First-principles data

Within r2SCAN+rVV10, the band of the bend of OH bonded to Si (mixed with the motion of the slab's own bonds; one mode per cell) at the reacting site before the step O-MoCl4* + H2O → O-MoCl3(OH)* + HCl (earlier: MoCl5 binds at O-H and loses Cl as HCl) on α-cristobalite SiO2(101) surface with 4.9 single silanol groups per nm² (A_cell = 1.6 nm²) (remark: not checked against measurements) is found to have an infrared band strength per cell for out-of-plane polarisation of 1.4 km/mol. Within HSE06, an Ir interstitial defect (Ir(i)) in wurtzite GaN (charge-state-specific ground-state geometry) (remark: not checked against measurements) is found to have an Ω_rel for q = +1 with E_F at the valence-band maximum of 22.2 Å3, an Ω_rel for q = +1 with E_F at the conduction-band minimum of 28.3 Å3, a dE_f/dε_∥ ((001) biaxial strain, tension positive, charge state +1, E_F = E_VBM) of -371 meV/%, a minimum ∂E_form/∂ε over orientations, uniaxial tension along [100] with lateral relaxation, charge state +1, Fermi level at E_v of -127 meV/% and a max. dE_f/dε over orientations (uniaxial stress ∥ [100], tensile ε > 0, q = +1, E_F = E_VBM) of -124 meV/%.